Compound	Case	Method	Remark	Result
yttrium interstitial in amorphous SiBCN with 8% hydrogen	q = +1, mean over supercells	r²SCAN	the glass is a bond-switching model; the guest binds to a flaw of the glass in some cells	QTAIM charge of Y at the start of migration 2.11 e; initial-state total magnetic moment for migration 0.0 μ_B; first-neighbor distance of Y at the starting point of the migration path 2.26 Å; deformation energy of the glass, initial site of the hop 2.94 eV
additional yttrium atom in the amorphous Ti$_{35}$Al$_{15}$N$_{50}$ matrix	largest interstitial voids as initial sites, relaxed, arithmetic mean over sites	r²SCAN	a learned potential made the glass	Bader effective charge of Y at its stable site, positive for electron loss 1.94 e; V$_{Bader}$(Y) at the energy minimum 13.1 Å3; magnetic moment of Y at rest 0 μ_B; relaxed NN distance around Y 2.26 Å